First-principles data

At the LDA level, Y3AgZn2 (space group P4/mmm) shows a density of states within about 0.2 eV of the Fermi energy of 0.988 states/eV per atom.

According to r2SCAN+D3(BJ), tin at the indium position (Sn_In) in In2Bi2Te5 (space group #164) (1 in 8) has an a-axis lattice constant of 4.334 angstrom, a cell length c of 18.06 angstrom, an average of the 3 shortest interatomic distances from the doping site of 2.909 angstrom and a volume change per atom of 0.511 %.

At the HSE06 level, the (11-20) facet of ordered CdS0.5Te0.5 (space group #160) (4.4 Å film) shows an electron affinity of 3.3 eV.

At the PBEsol level, Pb substituting for Ga (next to 3 As and 1 P) in Ga7P4As3 (space group Imm2) (1 in 14) shows a ΔE_sub of 2.0 eV.